DFT results

Cu₂ZnSnS₄ (space group No. 121), Liᵢ | the study of a defect (r²SCAN, against HSE06's band edges) | ΔEf of the defect at midgap under optimal growth conditions for its formation 0.93 eV | energy to form the interstitial from its elemental reservoir at a mid-gap Fermi level -0.98 eV
BaSn₂S₃ (space group No. 11), Hᵢ | the study of a defect (r²SCAN+rVV10, against HSE06's band edges) | ΔEf of the defect at midgap under optimal growth conditions for its formation 1.54 eV
In₃GaSb₄ (space group No. 215), Niᵢ | the study of a defect (r²SCAN+rVV10, against HSE06's band edges) | ΔEf of the defect at midgap under optimal growth conditions for its formation 2.00 eV | energy to form the interstitial from its elemental reservoir at a mid-gap Fermi level 1.46 eV
wurtzite BeO, Fᵢ | the study of a defect (r²SCAN, against HSE06's band edges) | ΔEf of the defect at midgap under optimal growth conditions for its formation 4.95 eV | energy to form the interstitial from its elemental reservoir at a mid-gap Fermi level 2.12 eV
Zn₄Te₃Se (space group No. 215), Ge(Se) | the study of a defect (r²SCAN+rVV10, against HSE06's band edges) | ΔEf of the defect at midgap under optimal growth conditions for its formation 1.66 eV
MoN2 (space group P-6m2), Se on N's site | the study of a defect (r²SCAN, against HSE06's band edges) | ΔEf of the defect at midgap under optimal growth conditions for its formation 5.30 eV
Ca₂Hf₃O₈ (space group No. 12), Agᵢ | the study of a defect (r²SCAN, against HSE06's band edges) | ΔEf of the defect at midgap under optimal growth conditions for its formation 2.32 eV | energy to form the interstitial from its elemental reservoir at a mid-gap Fermi level 2.32 eV
wolframite-type GaTaO₄, Scᵢ | the study of a defect (r²SCAN, against HSE06's band edges) | ΔEf of the defect at midgap under optimal growth conditions for its formation 1.37 eV | energy to form the interstitial from its elemental reservoir at a mid-gap Fermi level -3.40 eV
Ca₃Ta₂O₈ (space group No. 88), Cuᵢ | the study of a defect (r²SCAN, against HSE06's band edges) | ΔEf of the defect at midgap under optimal growth conditions for its formation 2.18 eV | energy to form the interstitial from its elemental reservoir at a mid-gap Fermi level 2.18 eV
La₂Mo₂O₉ (space group No. 1), Fᵢ | the study of a defect (r²SCAN, against HSE06's band edges) | ΔEf of the defect at midgap under optimal growth conditions for its formation 0.97 eV | energy to form the interstitial from its elemental reservoir at a mid-gap Fermi level -2.32 eV
Be₂Si₂AsP₃ (space group No. 5), Oᵢ | the study of a defect (r²SCAN, against HSE06's band edges) | ΔEf of the defect at midgap under optimal growth conditions for its formation 3.15 eV | energy to form the interstitial from its elemental reservoir at a mid-gap Fermi level -1.96 eV
α-Ga₄GeO₈, Ru(Ge) | the study of a defect (r²SCAN, against HSE06's band edges) | ΔEf of the defect at midgap under optimal growth conditions for its formation 0.28 eV
Ga₇AlP₈ (space group No. 216), Si(P) | the study of a defect (r²SCAN, against HSE06's band edges) | ΔEf of the defect at midgap under optimal growth conditions for its formation 0.48 eV
Pb5Zr4TiO15 (space group Cm), Sc on Ti's site | the study of a defect (r²SCAN, against HSE06's band edges) | ΔEf of the defect at midgap under optimal growth conditions for its formation -0.26 eV
Zn₃SeS₂ (space group No. 9), Cd(Zn) | the study of a defect (r²SCAN, against HSE06's band edges) | ΔEf of the defect at midgap under optimal growth conditions for its formation 0.26 eV
Cu2CdSnSe3S (space group Cm), interstitial Na | the study of a defect (r²SCAN, against HSE06's band edges) | ΔEf of the defect at midgap under optimal growth conditions for its formation 1.12 eV | energy to form the interstitial from its elemental reservoir at a mid-gap Fermi level -0.66 eV